First-principles data

compound  symmetry  case  theory  remark  result
(010) Cu2CdGeSe3S surface  #8  -  RPBE  relaxed again to a volume 9% larger than its try's  Ead of H using RPBE 0.57 eV
rock-salt NbC  Fm-3m  (100) surface  RPBE  -  Ead of H using RPBE 0.41 eV
(131) NdNiGa2 surface  #65  -  RPBE  -  Ead of H using RPBE -0.35 eV; Ead of S using RPBE -2.03 eV; RPBE adsorption energy difference E_ads(H) − E_ads(S) 1.68 eV
Mn5B6  Cmmm  (131) surface  RPBE  -  Ead of H using RPBE -0.42 eV; RPBE-calculated adsorption energy E_ads for CH3 0.54 eV; difference in adsorption energy (H minus CH3) calculated with the RPBE functional -0.96 eV
(110) Cu3AsS4 surface  #215  -  RPBE  -  Ead of H using RPBE -0.41 eV; Ead of Cl using RPBE 0.37 eV; RPBE adsorption energy difference E_ads(H) − E_ads(Cl) -0.78 eV
(011) Au8In2Al surface  #71  -  RPBE  relaxed again to a b axis 12% longer than its try's  Ead of H using RPBE 0.143 eV; RPBE-calculated adsorption energy E_ads for CO -0.08 eV; difference in adsorption energy (H minus CO) calculated with the RPBE functional 0.22 eV
Tb5Pd2Sb  I4/mcm  (001) surface  RPBE  -  Ead of H using RPBE -0.75 eV
(01-15) Fe2Co2Ge surface  #166  -  RPBE  -  Ead of H using RPBE -0.509 eV; RPBE-calculated adsorption energy E_ads for CO -1.30 eV; difference in adsorption energy (H minus CO) calculated with the RPBE functional 0.79 eV
(101) SrMgSn surface  #62  -  RPBE  -  Ead of H using RPBE -0.66 eV; Ead of S using RPBE -2.52 eV; RPBE adsorption energy difference E_ads(H) − E_ads(S) 1.86 eV
TaBe12  I4/mmm  -  RPBE  -  Ead of H using RPBE -0.77 eV
La3RhIr  C2/m  (001) surface  RPBE  -  Ead of H using RPBE -0.56 eV; RPBE-calculated adsorption energy E_ads for CH3 0.51 eV; difference in adsorption energy (H minus CH3) calculated with the RPBE functional -1.07 eV
(11-26) Y3MnAu5 surface  #148  -  RPBE  -  Ead of H using RPBE -0.459 eV; RPBE-calculated adsorption energy E_ads for CO -1.08 eV; difference in adsorption energy (H minus CO) calculated with the RPBE functional 0.62 eV
tetragonal Ta5Si3  -  -  RPBE  -  Ead of H using RPBE -1.02 eV
LaGaBiSb  C2221  (131) surface  RPBE  -  Ead of H using RPBE -0.32 eV
(100) Zn3BeSe4 surface  #215  -  RPBE  -  Ead of H using RPBE 1.46 eV
(110) Ti5Se4 surface  #87  -  RPBE  -  Ead of H using RPBE 0.03 eV; Ead of S using RPBE -1.24 eV; RPBE adsorption energy difference E_ads(H) − E_ads(S) 1.26 eV